Simulation summary

| crystal | symmetry | system | method | remark | heat of formation [eV per atom] |
|---|---|---|---|---|---|
| AgCl4 | C2/m, #12 | - | SCAN+rVV10 | doubtful: it includes the strain energy of another functional's geometry | -0.33 |
| Cu6MgGe | Cmmm | Cmmm order | r²SCAN | - | 0.00 |
| Ag2ZnSnS4 | Aem2 | - | MACE-MPA-0 (machine-learned potential) | - | -0.38 |
| cubic BAs | F-43m | - | LDA | - | -0.03 |
| ZrNbZn6 | Amm2, #38 | - | MACE-MPA-0 (machine-learned potential) | - | -0.22 |
| AuSbTe2 | Cmmm, #65 | - | PBEsol | - | -0.03 |
| CaLaGdCu6 | P6/mmm, #191 | - | PET-OMat-S (machine-learned potential) | - | -0.19 |
| Cu4Ge2Se3S3 | Pmm2, #25 | Pmm2 order with 50% unlike pairs | HSE06 | doubtful: it includes the strain energy of another functional's geometry | -0.27 |
| Mn2Se3 | R-3c, #167 | - | PBEsol | - | -0.42 |
| AuBSe2 | I-42d, #122 | - | PET-OMat-S (machine-learned potential) | - | 0.07 |
| W3MoS6Se2 | P3m1, #156 | - | r²SCAN | doubtful: it includes the strain energy of another functional's geometry | -0.86 |
| CsCaClBr2 | Cmcm | - | PET-MAD-S 1.6 (machine-learned potential) | - | -2.44 |
| WTa6 | I4/mmm | - | PET-OMat-S (machine-learned potential) | - | -0.02 |
| CoPtF6 | P-31c, #163 | - | PBEsol | - | -1.48 |
| In2Al3As3Sb2 | Imm2, #44 | - | PET-MAD-S 1.6 (machine-learned potential) | - | -0.38 |
| CrTi2HfC2N2 | Cm, #8 | Cm order with 42% unlike pairs | PBEsol | - | -1.15 |